DFT results

Q: What does HSE06 ΔSCF on r2SCAN+rVV10 geometries give for an F atom (bonded to Mo; F-Mo 1.85 Å; one of 3 alike) of intact adsorbed MoF6 on hydroxylated monoclinic HfO2(001), with 7.6 bridging OH per nm² (coverage 0.95 per nm²) (remark: its lab check passed, but had no case like this; at best metastable, as a reacted form is lower; less sure, as electrons probably drifted into a level that the hole pulls down)?
A: The EB(F 1s) (adsorbate-free surface E_vac = 0, calibrated to one experimental line) is 689.66 eV.